DFT results

When O6TeW [Cmmm, orthorhombic] (+1.6% biaxial strain parallel to (100), zero out-of-plane strain) is calculated with r²SCAN, the strain energy per atom is 10.88 meV per atom and the average in-plane stress (σxx + σyy)/2 (tensile > 0) is 7.586 GPa.
When CMo2N3Nb2 [P3m1, trigonal] (under uniaxial strain of -1.2% in the [0001] direction) is calculated with MACE-MPA-0 (machine-learned potential), the strain energy per atom is 2.461 meV per atom and the axial stress under uniaxial loading (tensile positive) is -6.146 GPa.
When CoGeMnRh [F-43m, cubic] (under uniaxial strain of -2% in the [111] direction) is calculated with PET-OMat-S (machine-learned potential), the strain energy per atom is 4.356 meV per atom and the axial stress under uniaxial loading (tensile positive) is -5.506 GPa.
We ran TM on AlAs4In5Sb2 [Pmm2, orthorhombic] (+1.8% shear, axes [010] and [100]) and found that its strain energy per atom is 0.461 meV per atom and its τ is 0.283 GPa.
We ran MS0 on Cd3SSnTe3 [P3m1, trigonal] (under biaxial strain of -0.8% in the (11-20) plane) and found that its strain energy per atom is 0.656 meV per atom and its average in-plane stress (σxx + σyy)/2 (tensile > 0) is -0.432 GPa.
When MgZn4Se4Te [Imm2] (-3.6% biaxial strain in the (001) plane, other dimensions held) is calculated with PET-MAD-S 1.6+D3(BJ) (machine-learned potential), the strain energy per atom is 26.53 meV per atom and the average in-plane stress (σxx + σyy)/2 (tensile > 0) is -5.307 GPa.
When PdTe2 (palladium ditelluride) [P-3m1, trigonal] (+1.5% shear, axes [0001] and [1-100]) is calculated with MACE-MPA-0 (machine-learned potential), the strain energy per atom is 0.309 meV per atom and the τ is 0.248 GPa.
We ran PET-OMat-S (machine-learned potential) on Heusler AlFe2V (under biaxial strain of -0.5% in the (001) plane) and found that its strain energy per atom is 0.842 meV per atom and its average in-plane stress (σxx + σyy)/2 (tensile > 0) is -2.308 GPa.
We ran PET-MAD-S 1.6 (machine-learned potential) on Ag2GeS3 [Cmc2_1, orthorhombic] (under uniaxial strain of -2.4% in the [010] direction) and found that its strain energy per atom is 1.525 meV per atom and its axial stress under uniaxial loading (tensile positive) is -0.877 GPa.
When Al3CuIr3 [R3m, rhombohedral] (under biaxial strain of -1.2% in the (10-10) plane) is calculated with MACE-MPA-0 (machine-learned potential), the strain energy per atom is 3.980 meV per atom and the average in-plane stress (σxx + σyy)/2 (tensile > 0) is -3.802 GPa.
We ran GGA-PBEsol on CrFe4Rh [F-43m] (+0.75% biaxial strain in the (001) plane) (remark: doubtful) and found that its strain energy per atom is 1.404 meV per atom and its average in-plane stress (σxx + σyy)/2 (tensile > 0) is 2.637 GPa.
When Co5Ni4Rh [P3m1, trigonal] (under biaxial strain of -0.75% in the (0001) plane) is calculated with MACE-MPA-0 (machine-learned potential), the strain energy per atom is 1.768 meV per atom and the average in-plane stress (σxx + σyy)/2 (tensile > 0) is -3.386 GPa.
We ran GGA-PBEsol on HgMg2SeTe4Zn2 [Cm, monoclinic] (under biaxial strain of +2% in the (010) plane) and found that its strain energy per atom is 5.551 meV per atom and its average in-plane stress (σxx + σyy)/2 (tensile > 0) is 1.506 GPa.
When RhRu5 [C2/m, monoclinic] (under biaxial strain of -1.2% in the (001) plane) is calculated with SevenNet-0 (machine-learned potential), the strain energy per atom is 2.422 meV per atom and the average in-plane stress (σxx + σyy)/2 (tensile > 0) is -2.292 GPa.
We ran PET-OMAD-S (machine-learned potential) on Ga2Al2B3As7 [R3m] (+3% biaxial strain in the (0001) plane, other dimensions held) and found that its strain energy per atom is 19.10 meV per atom and its average in-plane stress (σxx + σyy)/2 (tensile > 0) is 5.164 GPa.
When Bi3NbO7 [C222_1, orthorhombic] (under biaxial strain of +0.8% in the (010) plane) is calculated with GGA-PBEsol, the strain energy per atom is 1.063 meV per atom and the average in-plane stress (σxx + σyy)/2 (tensile > 0) is 1.667 GPa.
When Al7Co2Mn2 [C2/m, monoclinic] (+2% biaxial strain parallel to (001), zero out-of-plane strain) is calculated with GGA-PBEsol, the strain energy per atom is 11.09 meV per atom and the average in-plane stress (σxx + σyy)/2 (tensile > 0) is 6.463 GPa.
When Mo6Ta2W [C2/m, monoclinic] (under uniaxial strain of +2% in the [001] direction) is calculated with MACE-MPA-0 (machine-learned potential), the strain energy per atom is 6.180 meV per atom and the axial stress under uniaxial loading (tensile positive) is 6.047 GPa.
We ran BEEF-vdW on Pb5Se7SnZn [R3m, rhombohedral] (under uniaxial strain of +2% in the [0001] direction) and found that its strain energy per atom is 0.565 meV per atom and its axial stress under uniaxial loading (tensile positive) is 0.325 GPa.
When Br5Lu2 [P2_1/m, monoclinic] (under uniaxial strain of -3% in the [010] direction) is calculated with r²SCAN+D3(BJ), the strain energy per atom is 5.457 meV per atom and the axial stress under uniaxial loading (tensile positive) is -2.131 GPa.
We ran PET-MAD-S 1.6 (machine-learned potential) on Cu5Sn [R32, rhombohedral] (+1.5% shear, axes [1-100] and [0001]) and found that its strain energy per atom is 0.439 meV per atom and its τ is 0.723 GPa.
We ran HSE on ReAu3Cu [C2/c] (-1% biaxial strain in the (100) plane) (remark: doubtful) and found that its strain energy per atom is 2.896 meV per atom and its average in-plane stress (σxx + σyy)/2 (tensile > 0) is -2.883 GPa.
We ran MACE-MPA-0 (machine-learned potential) on Pu3Sn [P4mm, tetragonal] (+1.5% biaxial strain parallel to (100), zero out-of-plane strain) (remark: doubtful) and found that its strain energy per atom is 4.122 meV per atom and its average in-plane stress (σxx + σyy)/2 (tensile > 0) is 1.621 GPa.
We ran MACE-MPA-0 (machine-learned potential) on Se4Sn3 [C2/m, monoclinic] (-3% biaxial strain parallel to (001), zero out-of-plane strain) and found that its strain energy per atom is 12.27 meV per atom and its average in-plane stress (σxx + σyy)/2 (tensile > 0) is -2.340 GPa.
We ran SevenNet-0 (machine-learned potential) on Ge7PbSeTe7 [Cm, monoclinic] (under uniaxial strain of -4.5% in the [100] direction) and found that its strain energy per atom is 0.329 meV per atom and its axial stress under uniaxial loading (tensile positive) is -0.076 GPa.
We ran CHGNet 0.3.0 (machine-learned potential) on hexagonal lanthanum oxysulphide [P-3m1, trigonal] (under uniaxial strain of -2% in the [1-100] direction) and found that its strain energy per atom is 1.533 meV per atom and its axial stress under uniaxial loading (tensile positive) is -1.220 GPa.
We ran r²SCAN on BaH5RhSr [Imm2, orthorhombic] (under uniaxial strain of -2.4% in the [100] direction) and found that its strain energy per atom is 1.616 meV per atom and its axial stress under uniaxial loading (tensile positive) is -1.304 GPa.
We ran MACE-MPA-0 (machine-learned potential) on Cs2NaCoC6N6 [Fm-3m] (+3.6% biaxial strain in the (001) plane) and found that its strain energy per atom is 7.705 meV per atom and its average in-plane stress (σxx + σyy)/2 (tensile > 0) is 1.531 GPa.
We ran PET-OMat-S (machine-learned potential) on Al5Mn3 [Cmmm, orthorhombic] (under biaxial strain of -0.75% in the (001) plane) and found that its strain energy per atom is 0.918 meV per atom and its average in-plane stress (σxx + σyy)/2 (tensile > 0) is -1.443 GPa.
When In3Ga2P2As3 [Imm2] (-1.2% biaxial strain in the (010) plane) is calculated with r²SCAN, the strain energy per atom is 3.250 meV per atom and the average in-plane stress (σxx + σyy)/2 (tensile > 0) is -1.712 GPa.
We ran PET-OMat-S+D3(BJ) (machine-learned potential) on C4H10N2S4 [P21/c] (+4.5% shear strain between [010] and [001]) and found that its strain energy per atom is 1.609 meV per atom and its τ is 0.891 GPa.
We ran CHGNet 0.3.0 (machine-learned potential) on Au2Co2O6Te [C2/m, monoclinic] (under biaxial strain of +3% in the (010) plane) and found that its strain energy per atom is 9.053 meV per atom and its average in-plane stress (σxx + σyy)/2 (tensile > 0) is 3.447 GPa.